Computed values

Within r²SCAN, the InAuNiSn(010) surface [C2/m] (4.1 Å film) is found to have an average nearest-neighbor distance of 2.567 Å, a geometric slab thickness excluding atomic radii of 3.154 Å and a minimum atomic pair distance r_min of 2.519 Å.

Within DD-r2SCANH, thoreaulite (Ta2SnO6) is found to have a calculated largest gap near EF of 3.459 eV and a calculated HOMO-LUMO energy gap ΔEHL of 3.459 eV.

Within HSE06, a neutral tantalum vacancy defect in Zr2TaGe2 [P4/mbm] (40-atom cell) is found to have an electronic density of states near the Fermi level (within about 0.4 eV) of 0.390 states/eV per atom.

Within TM, ScPtAgIn [F-43m] is found to have an electronic density of states near the Fermi level (within about 0.2 eV) of 0.514 states/eV per atom and an avg. Fermi velocity vF of 5.676 10⁵ m/s.